Computed values

Q: What does HSE give for Ta on Hf's site next to a vacancy of Zr in HfZrO4 (space group Pc) (an ordered alloy) (remark: Ta_Hf–v_Zr(+1) can rearrange into a lower defect; the host may rearrange around Ta_Hf–v_Zr(+1); Ta_Hf–v_Zr can rearrange into a lower defect; v_Zr(0) can rearrange into a lower defect; the host may rearrange around v_Zr(0); v_Zr can rearrange into a lower defect)?
A: The binding energy (positive if they attract) (Ta_Hf(+1) + v_Zr(0) → Ta_Hf–v_Zr(+1)) is 0.30 eV.

Q: What does HSE give for Se on Si's site next to interstitial Ni in diamond cubic Si (space group Fd-3m)?
A: The net spin moment (charge +2) is 0 μB, the net spin moment (charge +1) is 1 μB and the net spin moment (charge 0) is 0 μB.

Q: What does HSE give for the (001) surface of ordered BeTe0.75Se0.25 (space group P-4m2, No. 115) (terminated by half a plane of Be over Te, Be, Te, Be and Se, from the bulk band edges)?
A: The ionization energy is 5.5 eV.

Task: estimate the r²SCAN result for the (100) surface of cubic Ca3AsN (terminated by half a plane of Ca2N over CaAs).
Answer: empty surface states below conduction bottom 0.49 eV and tensile surface stress averaged over directions 1.0 N/m

Task: estimate the r²SCAN result for the (010) surface of YMg10Ag2 (space group Fmmm) (ending in half a plane of Ag over 2 Mg).
Answer: work function 3.6 eV

Task: estimate the r2SCAN+rVV10 with HSE06 band edges result for the Se_{i} defect in In2Se2S (space group I4_1md, No. 109) (in the growth that favours it most) (remark: further charges may be stable).
Answer: formation energy with Fermi level in mid gap 0.35 eV

Q: What does r2SCAN+rVV10 give for the (130) surface of HfS3 (space group Cmcm) (ending in S over S (out of HfS), Hf (out of HfS), S and S)?
A: The surface energy is 0.4 J/m².

Task: estimate the r2SCAN with HSE06 band edges result for the V_{Rb} defect in RbH2PO3 (space group P2_1/c, No. 14) (site 4e at 0.4 0.24 0.49) (remark: further charges may be stable).
Answer: zero phonon line (electron capture at charge 0) 5.71 eV, relaxation energy (electron capture at charge 0) 1.68 eV, mean phonon energy (electron capture at charge 0) 91 meV, classical barrier to nonradiative capture (electron capture at charge 0) 2.42 eV, emission peak if radiative (electron capture at charge 0) 4.03 eV and emission width at 300 K (electron capture at charge 0) 0.95 eV

Task: estimate the r²SCAN result for the (12-32) surface of InLaBa3O6 (space group R-3c, No. 167) (terminated by half a plane of La2O2 over O, Ba and 2 O, from the bulk band edges).
Answer: electron affinity 0.3 eV

Task: estimate the r²SCAN result for a neutral Te vacancy in GaMo4Te4Se4 (space group F-43m) (Te-rich).
Answer: unrelaxed formation energy 3.15 eV and change of net moment 0.0 μB

Q: What does r2SCAN with HSE06 band edges give for the V_{As} defect in Mg2Si2AsP3 (space group C2, No. 5)?
A: The zero phonon line (electron capture at charge +1) is 1.03 eV, the relaxation energy (electron capture at charge +1) is 0.35 eV, the mean phonon energy (electron capture at charge +1) is 29 meV, the lower bound on the Huang Rhys factor (electron capture at charge +1) is 12.0, the classical barrier to nonradiative capture (electron capture at charge +1) is 0.33 eV and the emission peak if radiative (electron capture at charge +1) is 0.68 eV.

Task: estimate the r2SCAN with HSE06 band edges result for S on P's site in IrSbP (space group P21/c) (remark: further charges may be stable).
Answer: zero phonon line (hole capture at charge -1) 1.03 eV, relaxation energy (hole capture at charge -1) 0.29 eV, mean phonon energy (hole capture at charge -1) 23 meV, lower bound on the Huang Rhys factor (hole capture at charge -1) 12.7, classical barrier to nonradiative capture (hole capture at charge -1) 0.46 eV and emission peak if radiative (hole capture at charge -1) 0.73 eV

Task: estimate the r2SCAN with HSE06 band edges result for the P_{Si} defect in CdMgSi2As4 (space group I-4, No. 82) (site 2d at 0 0.5 0.75) (remark: further charges may be stable).
Answer: zero phonon line (hole capture at charge -1) 1.34 eV, relaxation energy (hole capture at charge -1) 1.00 eV, mean phonon energy (hole capture at charge -1) 8 meV, lower bound on the Huang Rhys factor (hole capture at charge -1) 117.4 and classical barrier to nonradiative capture (hole capture at charge -1) 0.03 eV

Q: What does r2SCAN with HSE06 band edges give for the La_{Cu} defect in CuLaS2 (space group P2_1/c, No. 14) (in the growth that favours it most)?
A: The formation energy with Fermi level at valence band top (charge +2) is 1.31 eV.

Task: estimate the r²SCAN result for the (001) surface of LaAl (space group Cmcm) (ending in half a plane of Al over La2Al).
Answer: surface energy 1.0 J/m²

Q: What does r²SCAN give for a random substitutional alloy of ZnSi(As1−xPx)2 (x = 0.25) (space group I-42d, No. 122)?
A: The volume is 21 Å³ per atom.